Task: estimate the scalar-relativistic LDA result for a single gas-phase pair of neutral Cd and Hf atoms (lowest electronic state found, relative to the separate atoms) (remark: not checked against measurements; lacks spin-orbit coupling, which matters here).
Answer: interatomic potential at 1.1 Å 158.0 eV, interatomic potential at 1.2 Å 102.4 eV, interatomic potential at 1.3 Å 67.15 eV, interatomic potential at 1.4 Å 44.35 eV, interatomic potential at 1.5 Å 29.50 eV and interatomic potential at 1.6 Å 19.75 eV

Q: What does scalar-relativistic CCSD(T) give for a single gas-phase pair of neutral Be and Mg atoms (lowest electronic state found, relative to the separate atoms) (remark: not checked against measurements; less sure, as one determinant describes the pair poorly)?
A: The interatomic potential at 0.8 Å is 41.26 eV, the interatomic potential at 0.9 Å is 28.68 eV, the interatomic potential at 1 Å is 21.03 eV, the interatomic potential at 1.1 Å is 16.06 eV, the interatomic potential at 1.2 Å is 12.58 eV and the interatomic potential at 1.3 Å is 9.987 eV.

Task: estimate the scalar-relativistic LDA result for an isolated pair of neutral Kr and Hg atoms (lowest electronic state found, relative to the separate atoms) (remark: not checked against measurements).
Answer: interatomic potential at 0.8 Å 644.3 eV, interatomic potential at 0.9 Å 397.1 eV, interatomic potential at 1 Å 248.7 eV, interatomic potential at 1.1 Å 159.2 eV, interatomic potential at 1.2 Å 104.1 eV and interatomic potential at 1.3 Å 69.32 eV

Q: What does scalar-relativistic LDA give for an isolated pair of neutral Br and In atoms (lowest electronic state found, relative to the separate atoms) (remark: not checked against measurements)?
A: The interatomic potential at 0.7 Å is 842.2 eV, the interatomic potential at 0.8 Å is 514.3 eV, the interatomic potential at 0.9 Å is 313.0 eV, the interatomic potential at 1 Å is 193.4 eV, the interatomic potential at 1.1 Å is 122.3 eV and the interatomic potential at 1.2 Å is 78.68 eV.

Task: estimate the scalar-relativistic MP2 result for an isolated pair of neutral Li and Fe atoms (lowest electronic state found, relative to the separate atoms) (remark: not checked against measurements).
Answer: interatomic potential at 0.07 Å 9736.9 eV, interatomic potential at 0.1 Å 5731.9 eV, interatomic potential at 0.125 Å 4025.8 eV, interatomic potential at 0.15 Å 2967.7 eV, interatomic potential at 0.2 Å 1744.0 eV and interatomic potential at 0.25 Å 1085.2 eV

Q: What does scalar-relativistic ωB97M-V give for an isolated pair of neutral As and Os atoms (lowest electronic state found, relative to the separate atoms) (remark: not checked against measurements)?
A: The interatomic potential at 0.35 Å is 8609.3 eV, the interatomic potential at 0.4 Å is 5875.4 eV, the interatomic potential at 0.45 Å is 4142.3 eV, the interatomic potential at 0.5 Å is 2971.6 eV, the interatomic potential at 0.6 Å is 1552.3 eV and the interatomic potential at 0.7 Å is 858.8 eV.

Task: estimate the scalar-relativistic LDA result for a single gas-phase pair of neutral Se and Hg atoms (lowest electronic state found, relative to the separate atoms) (remark: not checked against measurements).
Answer: interatomic potential at 1.4 Å 34.20 eV, interatomic potential at 1.5 Å 21.10 eV, interatomic potential at 1.6 Å 12.61 eV, interatomic potential at 1.8 Å 3.613 eV, interatomic potential at 2 Å 0.092 eV and interatomic potential at 2.2 Å -1.015 eV

Q: What does scalar-relativistic ωB97M-V give for a single gas-phase pair of neutral C and Rh atoms (lowest electronic state found, relative to the separate atoms) (remark: not checked against measurements)?
A: The interatomic potential at 0.45 Å is 751.1 eV, the interatomic potential at 0.5 Å is 557.8 eV, the interatomic potential at 0.6 Å is 317.4 eV, the interatomic potential at 0.7 Å is 176.1 eV, the interatomic potential at 0.8 Å is 94.78 eV and the interatomic potential at 0.9 Å is 49.66 eV.

Q: What does scalar-relativistic CCSD(T) give for a single gas-phase pair of neutral Li and As atoms (lowest electronic state found, relative to the separate atoms) (remark: not checked against measurements)?
A: The interatomic potential at 1.4 Å is 5.105 eV, the interatomic potential at 1.5 Å is 3.494 eV, the interatomic potential at 1.6 Å is 2.000 eV, the interatomic potential at 1.8 Å is 0.209 eV and the interatomic potential at 2 Å is -0.927 eV.

Task: estimate the scalar-relativistic PBE0 result for a single gas-phase pair of neutral B and Br atoms (lowest electronic state found, relative to the separate atoms) (remark: not checked against measurements).
Answer: interatomic potential at 0.4 Å 756.0 eV, interatomic potential at 0.45 Å 545.7 eV, interatomic potential at 0.5 Å 401.7 eV, interatomic potential at 0.6 Å 231.8 eV, interatomic potential at 0.7 Å 143.5 eV and interatomic potential at 0.8 Å 91.54 eV

Q: What does scalar-relativistic LDA give for a single gas-phase pair of neutral B and Mo atoms (lowest electronic state found, relative to the separate atoms) (remark: not checked against measurements)?
A: The interatomic potential at 1.5 Å is -2.062 eV and the interatomic potential at 1.6 Å is -3.016 eV.

Task: estimate the scalar-relativistic CCSD(T) result for a single gas-phase pair of neutral Mn and Ir atoms (lowest electronic state found, relative to the separate atoms) (remark: not checked against measurements; lacks spin-orbit coupling, which matters here).
Answer: interatomic potential at 1 Å 139.2 eV, interatomic potential at 1.1 Å 83.62 eV, interatomic potential at 1.2 Å 49.57 eV, interatomic potential at 1.3 Å 29.05 eV, interatomic potential at 1.4 Å 16.81 eV and interatomic potential at 1.5 Å 9.653 eV

Q: What does scalar-relativistic CCSD(T) give for a single gas-phase pair of neutral K and Pt atoms (lowest electronic state found, relative to the separate atoms) (remark: not checked against measurements; lacks spin-orbit coupling, which matters here)?
A: The interatomic potential at 1.6 Å is 7.725 eV, the interatomic potential at 1.8 Å is 1.771 eV, the interatomic potential at 2 Å is -0.543 eV and the interatomic potential at 2.2 Å is -1.424 eV.

Q: What does scalar-relativistic CCSD(T) give for a single gas-phase pair of neutral Te and Cs atoms (lowest electronic state found, relative to the separate atoms) (remark: not checked against measurements)?
A: The interatomic potential at 0.8 Å is 811.9 eV, the interatomic potential at 0.9 Å is 522.5 eV, the interatomic potential at 1 Å is 341.4 eV, the interatomic potential at 1.1 Å is 230.0 eV, the interatomic potential at 1.2 Å is 158.9 eV and the interatomic potential at 1.3 Å is 111.9 eV.

Q: What does scalar-relativistic MP2 give for a single gas-phase pair of neutral Sr and Te atoms (lowest electronic state found, relative to the separate atoms) (remark: not checked against measurements)?
A: The interatomic potential at 2.6 Å is -2.344 eV.

Task: estimate the scalar-relativistic r²SCAN result for an isolated pair of neutral P and Cd atoms (lowest electronic state found, relative to the separate atoms) (remark: not checked against measurements).
Answer: interatomic potential at 0.6 Å 773.1 eV, interatomic potential at 0.7 Å 475.2 eV, interatomic potential at 0.8 Å 289.9 eV, interatomic potential at 0.9 Å 176.4 eV, interatomic potential at 1 Å 109.7 eV and interatomic potential at 1.1 Å 69.96 eV

Q: What does scalar-relativistic ωB97M-V give for a single gas-phase pair of neutral Pt and Au atoms (lowest electronic state found, relative to the separate atoms) (remark: not checked against measurements; lacks spin-orbit coupling, which matters here)?
A: The interatomic potential at 2 Å is 1.137 eV, the interatomic potential at 2.2 Å is -1.368 eV and the interatomic potential at 2.4 Å is -2.123 eV.

Q: What does scalar-relativistic ωB97M-V give for a single gas-phase pair of neutral Ag and Re atoms (lowest electronic state found, relative to the separate atoms) (remark: not checked against measurements; lacks spin-orbit coupling, which matters here)?
A: The interatomic potential at 1.1 Å is 160.0 eV, the interatomic potential at 1.2 Å is 101.8 eV, the interatomic potential at 1.3 Å is 65.80 eV, the interatomic potential at 1.4 Å is 43.20 eV, the interatomic potential at 1.5 Å is 28.66 eV and the interatomic potential at 1.6 Å is 18.98 eV.

Q: What does scalar-relativistic LDA give for a single gas-phase pair of neutral Al and Cr atoms (lowest electronic state found, relative to the separate atoms) (remark: not checked against measurements)?
A: The interatomic potential at 1 Å is 61.99 eV, the interatomic potential at 1.1 Å is 38.35 eV, the interatomic potential at 1.2 Å is 24.16 eV, the interatomic potential at 1.3 Å is 15.46 eV, the interatomic potential at 1.4 Å is 9.967 eV and the interatomic potential at 1.5 Å is 6.409 eV.

Q: What does scalar-relativistic CCSD(T) give for a single gas-phase pair of neutral Mn and Rh atoms (lowest electronic state found, relative to the separate atoms) (remark: not checked against measurements)?
A: The interatomic potential at 1.3 Å is 22.34 eV, the interatomic potential at 1.4 Å is 13.03 eV, the interatomic potential at 1.6 Å is 3.699 eV, the interatomic potential at 1.8 Å is 0.099 eV and the interatomic potential at 2 Å is -0.993 eV.

Q: What does scalar-relativistic MP2 give for a single gas-phase pair of neutral Mg and Mn atoms (lowest electronic state found, relative to the separate atoms) (remark: not checked against measurements)?
A: The interatomic potential at 1.1 Å is 39.92 eV, the interatomic potential at 2.6 Å is 0.544 eV, the interatomic potential at 2.8 Å is 0.253 eV and the interatomic potential at 3 Å is 0.097 eV.

Task: estimate the scalar-relativistic r²SCAN result for a single gas-phase pair of neutral P and Ir atoms (lowest electronic state found, relative to the separate atoms) (remark: not checked against measurements; lacks spin-orbit coupling, which matters here).
Answer: interatomic potential at 1.5 Å 5.176 eV, interatomic potential at 1.6 Å 0.476 eV, interatomic potential at 1.8 Å -3.771 eV and interatomic potential at 2 Å -4.454 eV

Q: What does scalar-relativistic MP2 give for a single gas-phase pair of neutral Rb and Te atoms (lowest electronic state found, relative to the separate atoms) (remark: not checked against measurements)?
A: The interatomic potential at 0.4 Å is 5345.5 eV, the interatomic potential at 0.45 Å is 3795.1 eV, the interatomic potential at 0.5 Å is 2790.0 eV, the interatomic potential at 0.6 Å is 1620.9 eV, the interatomic potential at 0.7 Å is 979.2 eV and the interatomic potential at 0.8 Å is 595.0 eV.

Q: What does scalar-relativistic r²SCAN give for a single gas-phase pair of neutral Ne and Al atoms (lowest electronic state found, relative to the separate atoms) (remark: not checked against measurements)?
A: The interatomic potential at 0.9 Å is 51.97 eV, the interatomic potential at 1 Å is 30.94 eV, the interatomic potential at 1.1 Å is 18.76 eV, the interatomic potential at 1.2 Å is 11.64 eV, the interatomic potential at 1.3 Å is 7.436 eV and the interatomic potential at 1.4 Å is 4.906 eV.